Computed values

1. MgCdZnS3 (Cm): r2SCAN lowest optical phonon frequency at Γ (imaginary shown as negative) 66.25 cm-1, κ$_{l}$,avg (300 K) 9.689 W/(m K), isotopically pure lattice thermal conductivity κ$_{pure}$ at 300 K, averaged over x, y and z 9.955 W/(m K)